HSE06 run on WO3 (space group #19), (0 0 1) surface plane, outermost layer O, subsurface WO2, from the bulk band edges finished: ionisation energy = 9.05 eV
r²SCAN run on HoCuS2 (space group #62), (1 0 0) surface plane, outermost layer CuS, subsurface Ho, from the bulk band edges (remark: 4f levels left out) finished: ionisation energy = 6.16 eV
r2SCAN+rVV10 run on BaSrCa2Se4 (space group #10), (1 0 -1) surface plane, outermost layer Se, subsurface SrCa, from the bulk band edges finished: ionisation energy = 4.98 eV
HSE06 run on Ca2TiO4 (space group #62), (1 1 0) surface plane, outermost layer 2 O, subsurface TiO, from the bulk band edges finished: ionisation energy = 7.86 eV
HSE06 run on AuIn5Te8 (space group #5), (1 0 0) surface plane, outermost layer InTe2, subsurface Te, from the bulk band edges finished: ionisation energy = 4.87 eV
r²SCAN run on monoclinic Cu2SiS3 (space group Cc), (010) surface, ending in S over CuSiS, from the bulk band edges finished: ionisation energy = 5.35 eV
HSE06 run on Cu2ZnGeTeS3 (space group #8), (2 0 -1) surface plane, outermost layer Zn, subsurface 2 S, from the bulk band edges finished: ionisation energy = 5.94 eV
r²SCAN run on Ca10V3O12(PO4)3F2 (space group #174), (10-11) surface plane, outermost layer O, subsurface a half-occupied layer of Ca, O, O and CaOP, from the bulk band edges finished: ionisation energy = 6.58 eV
r²SCAN run on Cu3VTe3S (space group #160), (02-21) surface plane, outermost layer Cu, subsurface 2 Cu, from the bulk band edges finished: ionisation energy = 5.39 eV
HSE06 run on Gd2NiO4 (space group #139), (1 0 1) surface plane, outermost layer O, subsurface Gd, from the bulk band edges finished: ionisation energy = 4.46 eV
r²SCAN run on Pr2TiO5 (space group Pnma), (001) surface, ending in O over Pr, from the bulk band edges (remark: 4f levels left out) finished: ionisation energy = 5.49 eV
r²SCAN run on Ba2Ag2CoO2Se2 (space group I4/mmm), (001) surface, ending in half a plane of Se over Ba, from the bulk band edges finished: ionisation energy = 4.76 eV
HSE06 run on cubic FeF3 (space group #221), (1 0 0) surface plane, outermost layer a half-occupied layer of F, subsurface FeF2, from the bulk band edges finished: ionisation energy = 11.78 eV
r2SCAN+rVV10 run on SrLaAgSeS2 (space group #63), (0 0 1) surface plane, outermost layer a half-occupied layer of SrAgSe, subsurface S, from the bulk band edges finished: ionisation energy = 5.50 eV
r²SCAN run on rocksalt ScN (space group #225), (1 0 0) surface plane, outermost layer ScN, subsurface ScN, from the bulk band edges finished: ionisation energy = 3.76 eV
HSE06 run on bridgmanite (MgSiO3), (1 2 0) surface plane, outermost layer O, subsurface O and MgO, from the bulk band edges finished: ionisation energy = 8.21 eV
HSE06 run on Bi6SeO12 (space group #148), (11-20) surface plane, outermost layer Bi, subsurface O and BiO, from the bulk band edges finished: ionisation energy = 5.36 eV
HSE06 run on Ca3Ga2O6 (space group #139), (0 0 1) surface plane, outermost layer O, subsurface Ca, from the bulk band edges finished: ionisation energy = 5.63 eV
r²SCAN run on CuInSiS4 (space group #82), (1 1 2) surface plane, outermost layer 2 S, subsurface S, from the bulk band edges finished: ionisation energy = 6.39 eV
HSE06 run on CaBiO2F (space group #11), (1 0 -1) surface plane, outermost layer O, subsurface CaBi, from the bulk band edges finished: ionisation energy = 5.48 eV
r²SCAN run on Na2Li2B2O5 (space group Cmcm), (100) surface, ending in Na2Li2B2O5 over Na2Li2B2O5, from the bulk band edges finished: ionisation energy = 5.83 eV
r²SCAN run on AlCr5Se8 (space group #216), (1 1 1) surface plane, outermost layer a half-occupied layer of Cr, subsurface Cr and 4 Se, from the bulk band edges finished: ionisation energy = 5.03 eV
HSE06 run on CsTa3O6(SeO3)2 (space group #164), (10-12) surface plane, outermost layer O, subsurface O and Se, from the bulk band edges finished: ionisation energy = 8.59 eV
r²SCAN run on Sr3CuRhO6 (space group #15), (1 1 -1) surface plane, outermost layer Sr, subsurface Sr and 2 O, from the bulk band edges finished: ionisation energy = 2.66 eV